Simulation summary

Formula; Space group; Case; Method; DMFT bandgap Eg in the PM phase [eV]; Ratio of the DMFT effective mass to the band mass; Sommerfeld parameter γ per f.u. in dynamical mean-field theory (DMFT) [mJ/(mol K²)]; Largest long-time local moment (z component, paramagnetic DMFT) [Bohr magnetons]; Largest instantaneous local magnetic moment along one axis from DMFT [Bohr magnetons]
Sr2CoRh; #160; double counting: fixed, bands: pbesol, kelvin: 600; PBEsol+DMFT at 600 K with a fixed double counting, paramagnetic; 0.0; 2.20; 40.6; 1.05; 1.63